Calculations on V6CoPd (space group Pm-3) with PBEsol yield an enthalpy of formation of -0.2 eV/atom.

When unstrained YCuO2 (phase not stated) is measured, the optical gap is 3.5 eV. With B3LYP, we obtain for delafossite YCuO2 (space group R-3m) (+3% biaxial strain in the (0001) plane) a calculated band-gap energy of 4.5 eV.

Calculations on Sr3Fe2SnO9 (space group P-3m1) with r2SCAN yield a magnetic moment of 0.5 μB per atom.

In experiments on UAl3 (Pm-3m), a = 4.26 Å (L12) and the density is 6.8 g/cm³ (AuCu3 type, X-ray density). With PBEsol, we obtain for L12 UAl3 (remark: not the ground state) a length of lattice vector a of 4.218 Å, a mass density of 7.057 g/cm3, an avg. NN distance r_NN of 2.983 Å, a d_min(U–first shell) of 2.983 Å and a longest center-to-vertex distance in the U coordination polyhedron of 2.983 Å.

With PBEsol, we obtain for Ca4SnTe5 (space group I4/mmm) (at 1.5 GPa) a volume per atom of 30 Å³ per atom.

With PBEsol, we obtain for CaYPt2Ga (space group Imm2) an enthalpy of formation of -1.0 eV/atom.

Calculations on Ga3Al3As2Sb4 (space group P3m1) with PBEsol yield a volume per atom of 27 Å³ per atom.

Calculations on Zr3Fe2Cu (space group P4/mmm) with MACE-MPA-0 (machine-learned potential) (remark: without LO-TO splitting) yield a top zone-centre optical mode of 195 cm⁻¹.

Calculations on beta-InSe (uniaxially strained by -2% along [0001]) with PET-MAD-S 1.6+D3(BJ) (machine-learned potential) yield a volume per atom of 29 Å³ per atom.

With r²SCAN+D3(BJ), we obtain for TiCl2 (space group Fmm2) (under biaxial strain of +1% in the (010) plane, other dimensions fixed) a hole effective mass (harmonic mean over directions) of 1.305 m_0, an E_strain of 2.139 meV atom⁻¹ and an average of the two in-plane principal stresses (tension taken as positive) of 1.746 GPa.

With MGGAC, we obtain for NiPt6In (space group P4/mmm) (+2% biaxial strain in the (100) plane, other dimensions held) an average DOS within approximately ±0.2 eV of the Fermi level of 1.266 states/eV per atom.

Calculations on SiF4 (space group I-43m) (at 2 GPa) with HSE06+D3(BJ) yield a calculated minimum direct band gap of 11.15 eV.

Calculations on MoS2 (space group P-6m2) (under 2 GPa) with evGW0@PBEsol yield a calculated minimum direct band gap of 2.300 eV and a median photon energy hν for optical transitions of 4.859 eV.

With PBEsol, we obtain for Cs6TeSO8F2 (space group F-43m) (-3% (111) biaxial strain) (remark: doubtful) a hole effective mass (harmonic mean over directions) of 3.004 m_0.

Calculations on LiFeI4 (space group P2/m) (↑↓↑↓ spin stacking of (001) planes) with HSE03 (remark: doubtful: a label or description may not fit the structure that was computed) yield a maximum atom-resolved spin moment of 3.884 μ_B.

With MEAM (force field), we obtain for Mn2Co2Ni5 (space group C2/m) a bulk modulus K of 183 GPa.

Calculations on Ba4CdO5 (space group I4/m) with rSCAN yield a calculated minimum direct band gap of 2.638 eV.

Calculations on LaNa2BiS4 (space group P-1) (-3% uniaxial strain along [001]) with mTASK yield a calculated minimum direct band gap of 3.809 eV.

Calculations on Cu9Cd2Ge (space group P4/mmm) with PBEsol yield an enthalpy of formation of 0.0 eV/atom.

With HSE06, we obtain for Rh4CuAl5 (space group P4/mmm) (+2.4% (001) biaxial strain) (remark: doubtful) an average DOS within approximately ±0.2 eV of the Fermi level of 0.172 states/eV per atom.

Calculations on Mg2SnS4 (space group P-3m1) with PBEsol yield a Debye temperature (elastic) of 324.1 K.

Calculations on Pt4Se7Te (space group P3m1) with r²SCAN+D3(BJ) yield a length of lattice vector a of 3.774 Å, a c-axis length of 20.72 Å, a mass density of 9.491 g/cm3 and an avg. NN distance r_NN of 2.536 Å.

Calculations on Fe5Co6Ga (space group Cmmm) (+2.25% shear strain between [001] and [010]) with PET-OMat-S (machine-learned potential) yield an E_strain of 2.374 meV atom⁻¹ and a shearing stress (τ) of 2.917 GPa.

Calculations on SmCsSe2 (space group R-3m) with HSE06 yield a magnetic moment of 1.2 μB per atom.